DFT (r2SCAN) predicts that a Zn atom (bonded to 3 O and 1 H; to 4 O without the defect; 1.73 Å from the defect) at an O vacancy with one H 4.0 Å away (charge -1; as H on metal; the missing O was bonded to 1 Ga and 2 Zn; the metals nearest to the vacant site are Zn at 1.4 Å, Zn at 1.7 Å, Ga at 2.1 Å, Ga at 3.1 Å and Zn at 3.2 Å) in a-GaZnO (Ga:Zn = 1:2) (remark: not checked against measurements; a learned potential made the glass; metals trap two of the electrons, and in HSE06 such forms are almost never as stable as charge +1; without the cell's charged background, about 0.2 eV higher per unit of positive charge; with the core hole its sign may differ) has an initial-state contribution to the Zn 1s binding energy shift from the average over Zn atoms in the defect-free film of 0.78 eV and an initial-state Zn 1s core-level binding energy shift relative to the same atom in the defect-free structure of 0.87 eV.
DFT (r2SCAN) gives a Zn atom (bonded to 5 O; 3.97 Å from the defect) at interstitial H (charge +1; as a hydroxyl; nearest metals Ga at 2.4 Å, Zn at 2.6 Å, Zn at 2.6 Å, Ga at 2.6 Å and Zn at 2.7 Å) in a-GaZnO (Ga:Zn = 1:1) (remark: not checked against measurements; a learned potential made the glass; without the cell's charged background, about 0.2 eV higher per unit of positive charge; with the core hole its sign may differ) an initial-state contribution to the Zn 1s binding energy shift from the average over Zn atoms in the defect-free film of 0.23 eV and an initial-state Zn 1s core-level binding energy shift relative to the same atom in the defect-free structure of 0.39 eV.
DFT (r2SCAN) predicts that a Zn atom (bonded to 4 O; 3.43 Å from the defect) at interstitial H (charge -1; as a hydroxyl; nearest metals Zn at 2.3 Å, In at 2.5 Å, Zn at 2.6 Å, In at 2.8 Å and In at 2.8 Å) in amorphous mixed oxide of indium, gallium and zinc in the atomic proportions 2:1:3 (remark: not checked against measurements; a learned potential made the glass; it may ionize in a larger cell; metals trap two of the electrons, and in HSE06 such forms are almost never as stable as charge +1; without the cell's charged background, about 0.2 eV higher per unit of positive charge; with the core hole its sign may differ) has an initial-state contribution to the Zn 1s binding energy shift from the average over Zn atoms in the defect-free film of -0.05 eV and an initial-state Zn 1s core-level binding energy shift relative to the same atom in the defect-free structure of 0.15 eV.
DFT (r2SCAN) predicts that a Zn atom (neighbours O at 1.91, 1.99, 2.00 and 2.07 Å; nearest metal Ga at 2.96 Å; 2.43 Å from the defect) at interstitial H (charge +1; as a hydroxyl; nearest metals Zn at 2.3 Å, Zn at 2.4 Å, Zn at 2.5 Å, Zn at 2.6 Å and In at 2.8 Å) in amorphous In-Ga-Zn oxide (In:Ga:Zn = 1:3:6) (remark: not checked against measurements; a learned potential made the glass; includes a lasting rearrangement of the glass; without the cell's charged background, about 0.2 eV higher per unit of positive charge; with the core hole its sign may differ) has an initial-state contribution to the Zn 1s binding energy shift from the average over Zn atoms in the defect-free film of -0.38 eV and an initial-state Zn 1s core-level binding energy shift relative to the same atom in the defect-free structure of -0.66 eV.
DFT (r2SCAN) gives a Zn atom (bonded to 4 O; 3.25 Å from the defect) at an O vacancy (charge 0; the missing O was bonded to 2 In and 1 Zn; nearest metals In at 1.6 Å, Zn at 1.6 Å, In at 2.1 Å, Zn at 2.9 Å and Zn at 3.2 Å) in a-InZnO (In:Zn = 1:2) (remark: not checked against measurements; a learned potential made the glass; with the core hole its sign may differ) an initial-state contribution to the Zn 1s binding energy shift from the average over Zn atoms in the defect-free film of 0.12 eV and an initial-state Zn 1s core-level binding energy shift relative to the same atom in the defect-free structure of 0.04 eV.
DFT (r2SCAN) predicts that a Zn atom (bonded to 4 O; 3.61 Å from the defect) at interstitial H (charge -1; as H on metal; nearest metals In at 1.7 Å, In at 1.8 Å, In at 2.7 Å, Zn at 3.4 Å and Zn at 3.6 Å) in amorphous In-Zn oxide (In:Zn = 5:1) (remark: not checked against measurements; a learned potential made the glass; usually not the lowest form at this charge; without the cell's charged background, about 0.2 eV higher per unit of positive charge; with the core hole its sign may differ) has an initial-state contribution to the Zn 1s binding energy shift from the average over Zn atoms in the defect-free film of 0.15 eV and an initial-state Zn 1s core-level binding energy shift relative to the same atom in the defect-free structure of 0.12 eV.
DFT (r2SCAN) gives a Zn atom (bonded to 4 O; 2.58 Å from the defect) at interstitial H (charge -1; as a hydroxyl; nearest metals Zn at 2.6 Å, In at 2.6 Å, Ga at 2.6 Å, Zn at 2.6 Å and Ga at 2.7 Å) in amorphous mixed oxide of indium, gallium and zinc in the atomic proportions 5:1:3 (remark: not checked against measurements; a learned potential made the glass; it may ionize in a larger cell; metals trap two of the electrons, and in HSE06 such forms are almost never as stable as charge +1; includes a lasting rearrangement of the glass; without the cell's charged background, about 0.2 eV higher per unit of positive charge; with the core hole its sign may differ) an initial-state contribution to the Zn 1s binding energy shift from the average over Zn atoms in the defect-free film of 0.58 eV and an initial-state Zn 1s core-level binding energy shift relative to the same atom in the defect-free structure of 0.20 eV.
DFT (r2SCAN) predicts that a Zn atom (bonded to 4 O; to 5 O without the defect; 2.72 Å from the defect) at an O vacancy with one H 3.5 Å away (charge -1; as H on metal; the missing O was bonded to 1 In and 3 Zn; the metals nearest to the vacant site are In at 1.6 Å, Zn at 1.9 Å, Zn at 2.6 Å, Zn at 2.6 Å and Zn at 3.0 Å) in a-InZnO (In:Zn = 1:5) (remark: not checked against measurements; a learned potential made the glass; metals trap two of the electrons, and in HSE06 such forms are almost never as stable as charge +1; includes a lasting rearrangement of the glass; without the cell's charged background, about 0.2 eV higher per unit of positive charge; with the core hole its sign may differ) has an initial-state contribution to the Zn 1s binding energy shift from the average over Zn atoms in the defect-free film of -0.25 eV and an initial-state Zn 1s core-level binding energy shift relative to the same atom in the defect-free structure of -0.22 eV.
DFT (r2SCAN) predicts that a Zn atom (bonded to 4 O; 2.32 Å from the defect) at an O vacancy holding one H (charge +1; as H on metal; the missing O was bonded to 2 In and 2 Zn; nearest metals Zn at 1.9 Å, In at 2.1 Å, In at 2.2 Å, Zn at 2.3 Å and Zn at 3.0 Å) in a-InZnO (In:Zn = 1:1) (remark: not checked against measurements; a learned potential made the glass; without the cell's charged background, about 0.2 eV higher per unit of positive charge; with the core hole its sign may differ) has an initial-state contribution to the Zn 1s binding energy shift from the average over Zn atoms in the defect-free film of 0.35 eV and an initial-state Zn 1s core-level binding energy shift relative to the same atom in the defect-free structure of -0.05 eV.
DFT (r2SCAN) predicts that a Zn atom (bonded to 4 O; 3.10 Å from the defect) at an O vacancy (charge +2; the missing O was bonded to 1 In and 2 Ga; nearest metals Ga at 1.7 Å, Ga at 2.2 Å, In at 2.3 Å, Zn at 3.1 Å and In at 3.3 Å) in amorphous mixed oxide of indium, gallium and zinc in the atomic proportions 2:1:1 (remark: not checked against measurements; a learned potential made the glass; includes a lasting rearrangement of the glass; without the cell's charged background, about 0.2 eV higher per unit of positive charge; with the core hole its sign may differ) has an initial-state contribution to the Zn 1s binding energy shift from the average over Zn atoms in the defect-free film of 0.37 eV and an initial-state Zn 1s core-level binding energy shift relative to the same atom in the defect-free structure of 0.05 eV.
DFT (r2SCAN) gives a Zn atom (neighbours O at 1.98, 2.04, 2.11 and 2.14 Å; H at 1.69 Å; nearest metal In at 2.89 Å; 1.69 Å from the defect) at an O vacancy holding one H (charge -1; as H on metal; the missing O was bonded to 3 In and 1 Zn; nearest metals In at 2.1 Å, In at 2.1 Å, In at 2.4 Å, Zn at 2.4 Å and Zn at 3.0 Å) in a-InGaZnO4 (remark: not checked against measurements; a learned potential made the glass; it may ionize in a larger cell; metals trap two of the electrons, and in HSE06 such forms are almost never as stable as charge +1; without the cell's charged background, about 0.2 eV higher per unit of positive charge; with the core hole its sign may differ) an initial-state contribution to the Zn 1s binding energy shift from the average over Zn atoms in the defect-free film of 0.21 eV and an initial-state Zn 1s core-level binding energy shift relative to the same atom in the defect-free structure of 0.20 eV.
DFT (r2SCAN) predicts that a Zn atom (bonded to 4 O; 3.87 Å from the defect) at an O vacancy with one H 2.4 Å away (charge -1; as H on metal; the missing O was bonded to 1 In and 3 Zn; the metals nearest to the vacant site are In at 1.7 Å, Zn at 1.8 Å, Zn at 2.0 Å, Zn at 2.3 Å and In at 3.3 Å) in amorphous In-Zn oxide (In:Zn = 1:3) (remark: not checked against measurements; a learned potential made the glass; it may ionize in a larger cell; metals trap two of the electrons, and in HSE06 such forms are almost never as stable as charge +1; without the cell's charged background, about 0.2 eV higher per unit of positive charge; with the core hole its sign may differ) has an initial-state contribution to the Zn 1s binding energy shift from the average over Zn atoms in the defect-free film of -0.22 eV and an initial-state Zn 1s core-level binding energy shift relative to the same atom in the defect-free structure of -0.05 eV.